Calculated properties

At the r²SCAN+rVV10 level, HNMe2 adsorbed on Ge(111), with one Cl on each top Ge atom (coverage 0.80 per nm², intact) (remark: the gap nearly closes, so it's sensitive to the cell and method) shows a shortest nonbonded distance from adsorbate H to surface Cl of 2.84 Å.